First-principles data

HSE06@PBE gives the (010) facet of hafnium zirconium oxide HfZrO4 (P21/c, #14) (9.7 Å thick film) an ionization potential (IP) of 8.9 eV. r2SCAN+rVV10 predicts that a free-standing 2D crystal of tungsten molybdenum sulfide WMoS4 (Pmmn, #59) (1L) has an ionization potential (IP) of 6.0 eV. LDA predicts that a (111)-oriented slab of Pd (~11 Å thick, outermost Pd replaced by Au) has a density of states within about 0.2 eV of the Fermi energy of 1.220 states/eV per atom. MACE-MPA-0 (machine-learned potential) gives MnGaSn (P4/nmm) an average volume per atom of 18 Å³/atom. r2SCAN gives the (010) facet of AsIn3PSb (Imm2, #44) (8.9 Å thick film) a surface energy per unit area of 0.5 J m⁻². PET-OMAD-S (machine-learned potential) predicts that C3NTi4 (Pm-3m, #221) has a formation energy from the elements of -1.2 eV per atom. PBE predicts that the (100) facet of copper arsenide Cu2As (P4/nmm, #129) (3.7 Å thick film) has a work function φ of 4.9 eV. PET-MAD-S 1.6 (machine-learned potential) predicts that GaAlAs2 (Cm) has a formation energy from the elements of -0.5 eV per atom. PBEsol predicts that cubic perovskite BaO3Sn has a bulk modulus B of 150 GPa. Experiment gives it a bulk modulus of 145.87 GPa (ceramic, 298 K, 95% dense, derived from measured E and G). r2SCAN predicts that the titanium nitride TiN has a density of states within about 0.2 eV of the Fermi energy of 0.394 states/eV per atom and an average Fermi velocity of 7.507 10⁵ m/s. LDA gives the (11-20) facet of potassium scandium oxide KScO2 (R-3m, #166) (6.4 Å thick film) a surface energy per unit area of 1.2 J m⁻². PBEsol0 predicts that InAlSbAs (P3m1) has a calculated energy band gap of 1.0 eV. PBE+D3(BJ) gives the (100) facet of CLi2Sr2Te (Pmn21, #31) (4.1 Å thick film) (remark: doubtful: it includes the strain energy of another functional's geometry) a surface energy per unit area of 0.6 J m⁻². PBEsol gives As at the S position in magnesium cobalt sulfide MgCo2S4 (Fd-3m, #227) (on 1 of 16 sublattice sites) an energy of substitution of 1.5 eV. rVV10 gives a (100)-oriented slab of titanium oxide TiO2 (~14 Å thick) an E_vac − E_CBM of 5.6 eV. r2SCAN gives the cobalt nickel silicide Co2NiSi6 (C2/m, #12) a density of states within about 0.4 eV of the Fermi energy of 0.224 states/eV per atom. r2SCAN gives neutral Zr on the Os site (6-fold site) in C14 Os2Zr (Os-rich environment, 36 atoms per supercell) (remark: doubtful: it includes the strain energy of another functional's geometry) a defect formation energy of 1.9 eV. r2SCAN gives the (100) facet of iridium silver silicide IrAgSi2 (Pmn21, #31) (7.1 Å thick film) a surface energy per unit area of 0.8 J m⁻². PBEsol gives the indium gallium antimonide In4GaSb5 (Imm2, #44) a softest optical mode frequency at q = 0 (negative if unstable) of 35.41 1/cm. revPBE+D3(BJ) gives the (11-20) facet of strontium silver arsenide SrAgAs (P63/mmc, #194) (8.9 Å thick film) (remark: doubtful: it includes the strain energy of another functional's geometry) a surface energy per unit area of 1.3 J m⁻². LDA predicts that the (100) facet of IrSSb (Pmn21, #31) (3.8 Å thick film) has an ionization potential (IP) of 4.9 eV. PBEsol+D3(BJ) predicts that the (010) surface of In3GaN4 (Cm) (8.6 Å film) (remark: doubtful: it includes the strain energy of another functional's geometry) has a surface energy per unit area of 1.8 J m⁻². PBEsol predicts that GeN4Si2 (P21/m, #11) has an average volume per atom of 11 Å³/atom. PBE predicts that the (010) surface of MgBe3O4 (Cm) (5.7 Å film) has a calculated energy band gap of 4.0 eV.